Calculated properties

crystal & space group & system & theory & result \\
\hline
monoclinic BaSrI₄ & Pm & - & r²SCAN+rVV10 & density 4.53 g/cc; cohesive energy per atom 3.66 eV per atom \\
triclinic Cr₃V₂O₁₀ & P1 & - & r²SCAN+U & E_form -2.27 eV per atom \\
monoclinic PbCo(TeO₃)₂ & P2₁/c & - & r²SCAN+U & net spin moment 0.00 μB/atom \\
tetragonal Mn₂Pd₄AlSb & P4/mmm & - & r2SCAN & highest magnetic moment on any atom 4.24 Bohr magnetons; μ0M 0.80 T; abs(P(EF)) 9 %; E(lowest non-FM order) − E(FM) 9 meV per magnetic atom \\
LaMn4Sn2 & P42/mnm & double counting: fixed, kelvin: 600 & PBEsol+DMFT at 600 K with a fixed double counting, paramagnetic & paramagnetic DMFT band gap 0.0 eV; DMFT long-time local moment along one axis in the paramagnetic state, maximum over sites 3.7 Bohr magnetons; maximum root-mean-square z component of the instantaneous local moment in DMFT 3.78 Bohr magnetons \\
rhombohedral CaSnF₆ & R3̄ & - & r²SCAN+U & density 3.31 g/cc \\
trigonal Rh₆Pt₃B & P3̄1m & - & r2SCAN & density 14.74 g/cc; decomposition energy ΔEd (compound minus competing phases) 46 meV atom⁻¹; cohesive energy per atom 5.65 eV per atom; DOS at EF 1.51 per eV per atom \\
hexagonal SrRh₃Sn₂ & P6/mmm & - & r2SCAN & density 8.61 g/cc; cohesive energy per atom 4.71 eV per atom; DOS at EF 0.331 per eV per atom \\
tetragonal YPt₂Si₂ & P4/nmm & - & r²SCAN, from the elastic constants & vL (polycrystal) 4.61 km s⁻¹; vt (polycrystal) 1.97 km s⁻¹; ΘD (elastic) 253 K \\
orthorhombic ThTcB₄ & Cmmm & - & r2SCAN & density 9.29 g/cc; decomposition energy ΔEd (compound minus competing phases) -48 meV atom⁻¹; cohesive energy per atom 6.80 eV per atom; DOS at EF 0.19 per eV per atom \\
cubic PtAlSi & F4̄3m & - & r2SCAN & net spin moment 0.00 μB/atom \\
monoclinic LiNd₂BiO₆ & P2₁/c & - & r2SCAN & first-stage gravimetric O₂ release capacity 1.3 % \\
trigonal TiFeCo₂Al₂ & P3̄m1 & - & PBE & E_form -0.56 eV per atom \\
monoclinic Ca₂CrRuO₆ & P2₁/c & - & r2SCAN & density 5.03 g/cc; decomposition energy ΔEd (compound minus competing phases) 57 meV atom⁻¹; cohesive energy per atom 5.48 eV per atom; DOS at EF 0.12 per eV per atom \\
trigonal CsInSn₂S₆ & P3̄1m & - & PBE & V/N 31.8 Å³ per atom \\
orthorhombic AcNi₂Al₅ & Immm & - & r2SCAN & net spin moment 0.00 μB/atom \\